Calculated properties

According to r2SCAN+rVV10, Li2CaGeO4 [I-42m, No. 121] (-0.5% equibiaxial strain in (001)) has a CBM effective mass of 0.48 m_0. According to GGA-PBEsol, Al6P2As3Sb [Cm, No. 8] (same cell size and shape as Ga6P2As3Sb) has a CBM effective mass of 0.32 m_0. According to PBE+U, ordered Sn0.5Ge0.5O2 [F-43m, No. 216] has a CBM effective mass of 0.27 m_0. According to GGA-PBE, Li2CoCl4 [Cmmm, No. 65] ((001)-plane biaxial strain: -4.5%, cell clamped out of plane) (remark: doubtful) has a CBM effective mass of 5.85 m_0. At the r2SCAN+rVV10 level, YSc2AlN4 [Cm, No. 8] (+1.5% equibiaxial strain in (100)) shows a CBM effective mass of 0.31 m_0. According to PBEsol+SOC, Li3NbTe3S [R3m, No. 160] has a CBM effective mass of 1.37 m_0. At the GLLB-SC level, monoclinic HfO2 [P2_1/c, No. 14] (at p = 7.5 GPa) shows a CBM effective mass of 1.37 m_0. According to PBE+rVV10L, PbSiN2 [P3m1, No. 156] (+1% equibiaxial strain in (0001)) (remark: doubtful) has a CBM effective mass of 0.59 m_0. According to GGA-PBE, SrPbZr2O6 [I-42m, No. 121] has a CBM effective mass of 0.48 m_0. According to GGA-PBEsol, Sr2InTaO6 [P4/mmm] (remark: doubtful) has a CBM effective mass of 0.44 m_0. According to GGA-PBE, KMgHBr2 [Pmmm] (remark: doubtful) has a CBM effective mass of 0.83 m_0. At the WC level, Cu2ScGaO4 [P312, No. 149] shows a CBM effective mass of 0.56 m_0. At the r²SCAN level, WGeO4 [Pnna] (-1% biaxial strain in the (010) plane) shows a CBM effective mass of 1.46 m_0. According to rev-vdW-DF2, SnCdS2 [P-6m2, No. 187] (same cell size and shape as SnHgS2) (remark: doubtful: the gap is so narrow that the bands may be inverted) has a CBM effective mass of 0.21 m_0. At the BLYP level, an ultrathin sheet of BiSb5Se2Te7 shows a CBM effective mass of 0.12 m_0. At the DFT-LDA level, Sr2AlTaO6 [P4/mmm] shows a CBM effective mass of 0.40 m_0.